Computed values

At the r2SCAN meta-GGA level, InAs (space group F-43m) (in compression along [100], other stresses relaxed) shows a smallest indium–arsenic separation at maximum stress between atoms that were neighbours at zero strain of 2.65 Å and a maximum In–As bond length at peak stress (bonds as defined in the unstrained crystal) of 2.65 Å. According to r²SCAN with a full core hole, an O atom (neighbours Ga at 1.89 Å (which has 4 O), Ga at 1.93 Å (4 O), Ga at 1.93 Å (4 O)) in amorphous oxide with a metal composition of In:Ga:Zn = 1:4:1 (defect-free quenched configuration #1, spectral broadening 1 eV, measured ZnO peak used as the energy calibration standard) (remark: not checked against measurements; a learned potential made the glass) has a maximum cross section σ_max of the sole O K-edge absorption peak of 1.36 Mb. At the harmonic transition-state theory on r²SCAN+rVV10//rev-vdW-DF2 level, the dissociation of cyclo[CH(SiI)CHCHCHCH]* into cyclopentadienyl* and SiI* on the Si-terminated (021) surface of ZrSi2 (axes c < a < b) (remark: the same calculation in rev-vdW-DF2 missed its lab check on barriers) shows a decadic logarithm of the forward rate coefficient in s⁻¹ at 200 °C of 10.2, a decadic logarithm of the forward rate coefficient in s⁻¹ at 300 °C of 10.8, a decadic logarithm of the forward rate coefficient in s⁻¹ at 400 °C of 11.3 and a log10 of the site-normalized backward rate constant in s⁻¹ at unit coverages, 300 °C of 4.9. According to rev-vdW-DF2, a chemisorbed O atom on cyclopentadienyl-modified Ru(10-15) (1.8 ligands/nm²) (1.69 nm² of surface per periodic cell) has a d(O_ads–Ru_surf), shortest of 1.90 Å. According to r²SCAN on r²SCAN+rVV10 geometries, a Cl atom (bonded to W; accepting 2 H bonds from O; one of 3 alike) of intact adsorbed WOCl4 on hydroxylated α-Al2O3(0001), with 15.3 bridging OH per nm² (coverage 0.73 per nm²) (remark: a bond of the surface opens) has a Bader atomic charge q(Cl) in the electronic ground state of -0.53 e and a peak-to-peak variation of the initial-state chlorine 2p3/2 shift among like atoms of 0.15 eV. According to DD-r²SCAN, the zinc-silicon pair (Zn(Ga)–Si(Ga)) in GaP (minimum-energy configuration at every charge state) (remark: not checked against measurements) has a relaxation volume in charge state 0 of -4.5 Å3, a min. slope of formation energy vs. (001) biaxial tensile strain across orientational variants of the defect, charge 0 of 26 meV/%, a max. slope of formation energy vs. (001) biaxial tensile strain across orientational variants of the defect, charge 0 of 31 meV/%, a strain sensitivity of the defect formation energy under [110] uniaxial tensile stress, signed minimum over orientations (q = 0) of 12 meV/% and a maximum ∂E_form/∂ε over orientations, uniaxial tension along [110] with lateral relaxation, charge state 0 of 15 meV/%. At the r2SCAN meta-GGA level, SiO2 (space group P4_2/mnm, No. 136) (rutile type, tensile loading in the [110] direction, transverse and shear stresses relaxed) (remark: past the first instability in r2SCAN) shows a true tensile stress at 20% strain of 33.9 GPa. According to r²SCAN with a full core hole, an O atom (neighbours Ga at 1.87 Å (which has 4 O), In at 2.09 Å (5 O), In at 2.21 Å (7 O), Zn at 2.44 Å (5 O)) in amorphous oxide with a metal composition of In:Ga:Zn = 1:1:2 (defect-free quenched configuration #5, spectral broadening 1 eV, measured ZnO peak used as the energy calibration standard) (remark: not checked against measurements; a learned potential made the glass) has an O K-edge XANES peak height (absolute cross section, peak 1 of 2) of 0.61 Mb and an O K-edge absorption cross section at the 2nd of 2 peaks of 0.99 Mb. At the r2SCAN meta-GGA level, an O atom (neighbours Ga at 1.92 Å (which has 5 O), Zn at 2.02 Å (4 O), In at 2.20 Å (4 O), In at 2.21 Å (6 O); 3.21 Å from the defect) at an O vacancy holding one H (charge -1; as H on metal; the missing O was bonded to 2 In and 2 Zn; nearest metals Zn at 1.8 Å, In at 1.9 Å, In at 1.9 Å, Zn at 2.5 Å and Zn at 3.1 Å) in amorphous oxide with a metal composition of In:Ga:Zn = 5:1:6 (remark: such values missed their lab check; a learned potential made the glass; the structure isn't a minimum in HSE06; metals trap two of the electrons, and in HSE06 such forms are almost never as stable as charge +1) shows a C_Q(¹⁷O) of -1.74 MHz and an electric-field-gradient (EFG) asymmetry η of 0.16. According to RPBE on rescaled r²SCAN geometries, interstitial I in TaC (space group Fm-3m) (most stable site, I takes a site of C and pushes that atom out, I next to 6 Ta and 12 C, host C displaced off the lattice sites, I taken from HI with release of H2) (remark: not checked against measurements; the small cell strains the interstitial, raising its energy) has a solution energy E_sol excluding zero-point energy of 14.07 eV and a heat of solution with the ZPE correction calculated in r2SCAN of 14.11 eV. At the DFT (PBEsol) level, a random distribution of Zr on the Si sublattice of NiSi (space group Pnma, No. 62) (concentration 12% on the silicon sublattice, 6.2 per 100 sites overall) (remark: many defects may have changed form on relaxing; a cell changed shape, which a film might not allow) shows a calculated density of 6.40 g/cm³ and a volume change relative to the perfect crystal with the same number of lattice sites (uncertainty at least 0.5 percentage points) of 3.8 %. According to RPBE on r²SCAN geometries, one impact of a neutral 25 eV Kr atom on initially bare Si(100), with buckled dimers (p(2×2)), after adding 10.2 Cl per nm² (incident along the normal, aimed at a point 0.1 Å from the highest Si atom, on a line that passes 1.85 Å from Cl 1.0 Å above the top and 0.10 Å from Si at the top, slab at 0 K) (remark: not checked against measurements; a longer run might end differently; one trajectory, not a mean) has a ΔE from the pre-impact slab and free projectile to the relaxed slab and everything that left it, at rest of 3.17 eV.